According to r2SCAN, a neutral zirconium vacancy defect (v_Zr) (site 2 of 2) in Zr₆HfSc [#187] (24-atom simulation cell, with respect to the elemental phases) has a formation energy of 2.6 eV.

At the HSE06 level, a neutral oxygen vacancy defect (v_O) (site 4 of 6) in LiH₃Se₂O₆ [#7] (48-atom simulation cell, with respect to the elemental phases) shows a formation energy of 2.8 eV.

According to r2SCAN, a neutral nitrogen vacancy defect (v_N) (site 4 of 7) in Al₃Ga₃InN₇ [#160] (42-atom simulation cell, with respect to the elemental phases) has a formation energy of 5.3 eV.

At the PET-OMat-S (machine-learned potential) level, a neutral As vacancy (site 2 of 4) in GaAl6As7 [I-4m2] (28-atom cell, from the pure elements) shows a formation energy of 3.5 eV.

At the rVV10 level, a neutral hafnium vacancy defect (v_Hf) in HfSeH₂ [#166] (32-atom simulation cell, with respect to the elemental phases) shows a formation energy of 5.5 eV.

At the PBEsol level, a neutral titanium vacancy defect (v_Ti) in RhCrTi₂ [#123] (32-atom simulation cell, with respect to the elemental phases) shows a formation energy of 4.2 eV.

At the r2SCAN+rVV10 level, neutral antisite germanium on the magnesium sublattice (Ge_Mg) in Y₂MgGeO₆ [#148] (40-atom simulation cell, with respect to the elemental phases) shows a formation energy of 6.0 eV.

According to PBEsol, a neutral indium vacancy defect (v_In) (site 2 of 2) in Al₃GaIn₂P₆ [#156] (36-atom simulation cell, with respect to the elemental phases) (remark: doubtful) has a formation energy of 3.6 eV.